Ta4V2FeCo in P4/mmm / SevenNet-0 (machine-learned potential) / Hill shear modulus: 49.43 GPa / Hill-averaged Young's modulus: 138.8 GPa / elastic constant C11: 319.7 GPa / elastic constant C12: 199.4 GPa / elastic constant C13: 203.8 GPa / elastic constant C33: 311.1 GPa
MoFeIrGe in No. 160 / optB88-vdW / DOS near E_F (about ±0.4 eV): 0.950 states/eV per atom / maximum local spin moment: 2.470 Bohr magnetons
VFe₂C in No. 33, -1.5% uniaxial strain along [100] / GGA-PBEsol / DOS near E_F (about ±0.4 eV): 0.961 states/eV per atom / spin polarization near the Fermi level: -14.81 % / maximum local spin moment: 0.751 Bohr magnetons / total energy per atom referenced to zero strain: 2.353 meV per atom / σ_uniaxial (tensile > 0): -5.269 GPa
Y₃NiZn₂Al₃ in No. 189, +1% uniaxial strain along [0001] / vdW-DF2 / V/N: 21 Å3/atom
BaCo₂Si in No. 194 / rMS-RPBEl / DOS near E_F (about ±0.2 eV): 0.626 states/eV per atom / spin polarization near the Fermi level: -4.54 % / maximum local spin moment: 1.414 Bohr magnetons
MgGa₂SiN₄ in No. 121 / DSH / theoretical band gap E_g: 4.8 eV
PbCd₄Se₅ in No. 82 / GGA-PBEsol / m_e*: 2.45 m_e
VZnGa₂ in No. 119, +1.2% uniaxial strain along [001] / PET-MAD-S 1.6 (machine-learned potential) / V/N: 14 Å3/atom
Ba₄NiNbO₈ in No. 65 / GGA-PBEsol / total magnetic moment per atom: 0.1 μB/atom
C₃₄H₂₆ in No. 2, at 1.5 GPa / rVV10 / lowest optical phonon frequency at Γ (imaginary shown as negative): 68.91 1/cm
Zr2TiCo3Cu6 in Fmmm / GGA-PBEsol / DOS near E_F (about ±0.4 eV): 0.389 states/eV per atom
PuZn₂ in No. 227 / r²SCAN / total magnetic moment per atom: 1.9 μB/atom
Pd₆SbTe₂ in No. 107 / r²SCAN / DOS near E_F (about ±0.2 eV): 0.487 states/eV per atom
Zn₄GeSTe₄ in No. 107 / SevenNet-0 (machine-learned potential) (remark: doubtful: it relaxed to a cell whose proportions differ from the given one's by over 8%; without LO-TO splitting) / highest optical phonon frequency at Γ: 272 1/cm
Ti₂MnIn in No. 123, at 8 GPa / r²SCAN / a-axis length: 3.042 Å / unit cell dimension c: 6.548 Å / density ρ: 7.277 g/cm3 / mean nearest-neighbor separation: 2.629 Å / shortest Ti–neighbor distance in the first coordination shell: 2.546 Å / first-shell Ti bond distance (max.): 3.042 Å
SbB₃P₃As in No. 8 / DFT-LDA / DOS near E_F (about ±0.2 eV): 0.184 states/eV per atom